ZrO2 (Pca2₁) doped with Ti at 12.5% of the cation sublattice ((111) film, 0% biaxial strain, one Zr28Ti4O64 SQS) was studied in r2SCAN (remark: not checked against measurements), where its calculated band gap (counting any defect levels) equals 3.38 eV.